{"formula": "am-Ga2O3", "case": "Ga atom (bonded to 4 O; 3.27 Å from the defect) at an O vacancy (charge +2; the missing O was bonded to 3 Ga; nearest metals Ga at 1.6 Å, Ga at 2.5 Å, Ga at 2.7 Å, Ga at 3.2 Å and Ga at 3.3 Å)", "xc": "r2SCAN meta-GGA", "remark": "such values missed their lab check; a learned potential made the glass", "gallium-71 quadrupolar coupling C_Q [MHz]": -14.2, "ηQ": 0.36}
{"formula": "a-Ga-Zn-O (cation ratio Ga:Zn = 2:1)", "case": "Ga atom (bonded to 4 O; 4.00 Å from the defect) at interstitial H (charge +1; as a hydroxyl; nearest metals Ga at 2.5 Å, Zn at 2.6 Å, Ga at 3.2 Å, Zn at 3.3 Å and Ga at 3.3 Å)", "xc": "HSE06 on r²SCAN geometries", "remark": "such values missed their lab check; a learned potential made the glass; includes a lasting rearrangement of the glass; the sign means little, as η is near 1", "gallium-71 quadrupolar coupling C_Q [MHz]": -6.3}
{"formula": "amorphous In-Ga oxide (In:Ga = 1:2)", "case": "Ga atom (bonded to 4 O; 2.52 Å from the defect) at interstitial H (charge +1; as a hydroxyl; nearest metals Ga at 2.5 Å, Ga at 2.6 Å, Ga at 2.8 Å, Ga at 2.9 Å and In at 3.1 Å)", "xc": "r2SCAN meta-GGA", "remark": "such values missed their lab check; a learned potential made the glass; includes a lasting rearrangement of the glass", "gallium-71 quadrupolar coupling C_Q [MHz]": -15.9, "ηQ": 0.70}
{"formula": "a-Ga-Zn-O (cation ratio Ga:Zn = 5:1)", "case": "Ga atom (bonded to 4 O and 1 H; to 4 O without the defect; 1.76 Å from the defect) at interstitial H (charge -1; as H on metal; nearest metals Zn at 1.6 Å, Ga at 1.8 Å, Ga at 2.7 Å, Ga at 2.8 Å and Ga at 2.8 Å)", "xc": "r2SCAN meta-GGA", "remark": "such values missed their lab check; a learned potential made the glass; usually not the lowest form at this charge", "gallium-71 quadrupolar coupling C_Q [MHz]": 15.2, "ηQ": 0.13}
{"formula": "a-In-Ga-O (cation ratio In:Ga = 1:5)", "case": "Ga atom (bonded to 4 O; 3.65 Å from the defect) at an O vacancy (charge 0; the missing O was bonded to 1 In and 2 Ga; nearest metals Ga at 1.5 Å, Ga at 1.7 Å, In at 2.2 Å, Ga at 3.5 Å and Ga at 3.6 Å)", "xc": "r2SCAN meta-GGA", "remark": "such values missed their lab check; a learned potential made the glass", "gallium-71 quadrupolar coupling C_Q [MHz]": -9.1, "ηQ": 0.86}
{"formula": "amorphous 1:4:1 indium-gallium-zinc oxide", "case": "Ga atom (bonded to 5 O; to 4 O without the defect; 3.96 Å from the defect) at interstitial H (charge -1; as H on metal; nearest metals Ga at 1.6 Å, Zn at 2.4 Å, Ga at 2.8 Å, Zn at 2.9 Å and Ga at 3.0 Å)", "xc": "LAK on r²SCAN geometries", "remark": "such values missed their lab check; a learned potential made the glass; usually not the lowest form at this charge", "gallium-71 quadrupolar coupling C_Q [MHz]": -12.1}
{"formula": "amorphous 2:3:1 indium-gallium-zinc oxide", "case": "Ga atom (bonded to 5 O at 1.86 to 2.33 Å), defect-free, melt-quenched sample 4", "xc": "HSE06 on r²SCAN geometries", "remark": "such values missed their lab check; a learned potential made the glass", "gallium-71 quadrupolar coupling C_Q [MHz]": -9.7}
{"formula": "a-Ga-Zn-O (cation ratio Ga:Zn = 1:1)", "case": "Ga atom (bonded to 4 O at 1.79 to 1.87 Å), defect-free, melt-quenched sample 8", "xc": "HSE06 on r²SCAN geometries", "remark": "such values missed their lab check; a learned potential made the glass", "gallium-71 quadrupolar coupling C_Q [MHz]": 15.1}
{"formula": "amorphous 1:2:1 indium-gallium-zinc oxide", "case": "Ga atom (bonded to 4 O; 2.52 Å from the defect) at interstitial H (charge +1; as a hydroxyl; nearest metals Ga at 2.5 Å, Ga at 2.5 Å, Zn at 2.9 Å, In at 3.0 Å and In at 4.0 Å)", "xc": "HSE06 on r²SCAN geometries", "remark": "such values missed their lab check; a learned potential made the glass; includes a lasting rearrangement of the glass", "gallium-71 quadrupolar coupling C_Q [MHz]": 21.8}
{"formula": "a-In-Ga-O (cation ratio In:Ga = 2:1)", "case": "Ga atom (bonded to 4 O at 1.77 to 1.89 Å), defect-free, melt-quenched sample 4", "xc": "HSE06 on r²SCAN geometries", "remark": "such values missed their lab check; a learned potential made the glass", "gallium-71 quadrupolar coupling C_Q [MHz]": 24.6}